First-principles data

TASK on r²SCAN geometries gives GaAlAs2 (P-4m2) containing 1.4×10²¹ Cd atoms/cm³ in place of 12.5% of the Ga atoms (ordered alloy, neutral dopants in a periodic supercell, undoped r2SCAN lattice parameters, without SOC) (remark: not checked against measurements) an energy of the Γ valley above the CBM (undoped) of 0.159 eV, a change with doping in the energy of the zone-centre valley relative to the conduction band edge of 0.029 eV, a conduction valley energy at k = 0.94·M (from Γ) relative to the CBM in the undoped host of 0.352 eV and a Δ(E_valley − E_CBM) on doping for the conduction valley at fraction 0.94 from Γ toward M of -0.076 eV.